DFT results

Calculations on trigonal Ga2NAs (No. 156) (+0.5% biaxial strain in the (0001) plane) with HISS yield a mean atomic volume of 16 A^3/atom.

With MACE-MPA-0 (machine-learned potential), we obtain for monoclinic Ti3TaGe2 (No. 10) a mean atomic volume of 16 A^3/atom.

With GGA-PBEsol, we obtain for tetragonal TiPd2 (No. 139) (+1% uniaxial strain along [100]) a mean atomic volume of 15 A^3/atom.

With r²SCAN, we obtain for hexagonal NbPdGe (No. 189) a mean atomic volume of 16 A^3/atom.

With SevenNet-0 (machine-learned potential), we obtain for tetragonal SrSn2 (No. 141) a mean atomic volume of 34 A^3/atom.

With LDA, we obtain for tetragonal B2PAs (No. 115) a mean atomic volume of 12 A^3/atom.

Calculations on orthorhombic NbCo (No. 51) with MACE-MPA-0 (machine-learned potential) yield a mean atomic volume of 14 A^3/atom.

With MS2, we obtain for trigonal Al6P5As (No. 156) (at 1.5 GPa) a mean atomic volume of 20 A^3/atom.

With HSE12s, we obtain for tetragonal Ti3Pd5 (No. 123) (+1.6% biaxial strain in the (110) plane) a mean atomic volume of 15 A^3/atom.

With optPBE-vdW, we obtain for tetragonal MgZn2Se3 (No. 119) (-2% biaxial strain in the (001) plane) a mean atomic volume of 25 A^3/atom.

With r2SCAN+SOC, we obtain for orthorhombic Ir3Mg (No. 65) a mean atomic volume of 14 A^3/atom.

With HSE, we obtain for tetragonal ordered Mg0.5Zn0.5Te (No. 122) (+0.5% biaxial strain in the (110) plane) a mean atomic volume of 32 A^3/atom.